{"compound": "adlayer of CO on Si-terminated PtSi(011) (axes b < a < c)", "system": "1.58 nm² surface supercell", "method": "rev-vdW-DF2", "remark": "not checked against measurements", "average binding energy per adsorbate at 0.6 per nm², with negative meaning bound [eV]": -0.64, "average binding energy per adsorbate at 2.5 per nm², with negative meaning bound [eV]": -0.65, "average binding energy per adsorbate at 5.1 per nm², with negative meaning bound [eV]": -0.63}
{"compound": "overlayer of NO on the Mo/N-terminated (001) surface of β-Mo2N", "system": "1.08 nm² surface supercell", "method": "RPBE//rev-vdW-DF2", "remark": "not checked against measurements; the surface itself rearranges; lies above a mixture of thinner and denser layers in rev-vdW-DF2", "average binding energy per adsorbate at 13.0 per nm², with negative meaning bound [eV]": -1.68}
{"compound": "an adlayer of CH3 on Si-terminated IrSi(011) (axes b < a < c)", "system": "1.57 nm² cell", "method": "RPBE//rev-vdW-DF2", "remark": "not checked against measurements", "average binding energy per adsorbate at 0.6 per nm², with negative meaning bound [eV]": -2.30, "average binding energy per adsorbate at 2.5 per nm², with negative meaning bound [eV]": -2.31, "average binding energy per adsorbate at 5.1 per nm², with negative meaning bound [eV]": -2.25, "average binding energy per adsorbate at 6.4 per nm², with negative meaning bound [eV]": -2.01, "average binding energy per adsorbate at 7.6 per nm², with negative meaning bound [eV]": -1.81, "average binding energy per adsorbate at 8.9 per nm², with negative meaning bound [eV]": -1.63}
{"compound": "CH3* on Ir(211)", "system": "1.09 nm² surface supercell", "method": "optB88-vdW//rev-vdW-DF2", "remark": "the surface itself rearranges; at best metastable in rev-vdW-DF2; a forced packing, past saturation", "average binding energy per adsorbate at 13.7 per nm², with negative meaning bound [eV]": -1.42}
{"compound": "C6H8 (1,3-cyclohexadiene) adlayer on Ru(0001)", "system": "1.02 nm² cell, chd: 1,3-cyclohexadiene", "method": "rev-vdW-DF2", "remark": "not checked against measurements", "average binding energy per adsorbate at 2.0 per nm², with negative meaning bound [eV]": -2.27, "average binding energy per adsorbate at 2.9 per nm², with negative meaning bound [eV]": -2.11}
{"compound": "surface-bound NO on the mixed Al/Sc-terminated (111) plane of Al3Sc", "system": "1.16 nm² surface supercell", "method": "RPBE//rev-vdW-DF2", "remark": "not checked against measurements", "average binding energy per adsorbate at 0.9 per nm², with negative meaning bound [eV]": -2.42, "average binding energy per adsorbate at 3.4 per nm², with negative meaning bound [eV]": -2.46}
{"compound": "adlayer of cod on Al-terminated θ-CuAl2(001)", "system": "1.46 nm² cell, cod: 1,5-cyclooctadiene", "method": "rev-vdW-DF2", "remark": "not checked against measurements; lies above a mixture of thinner and denser layers in rev-vdW-DF2", "average binding energy per adsorbate at 1.4 per nm², with negative meaning bound [eV]": -1.36, "average binding energy per adsorbate at 2.1 per nm², with negative meaning bound [eV]": -1.38}
{"compound": "an adlayer of NH3 on Sc/Si-terminated ScSi(010) (axes c < a < b)", "system": "1.16 nm² cell", "method": "r2SCAN+rVV10//rev-vdW-DF2", "remark": "not checked against measurements; the program warned about an electronic state", "average binding energy per adsorbate at 5.2 per nm², with negative meaning bound [eV]": -1.01, "average binding energy per adsorbate at 6.9 per nm², with negative meaning bound [eV]": -0.98, "average binding energy per adsorbate at 7.7 per nm², with negative meaning bound [eV]": -0.86}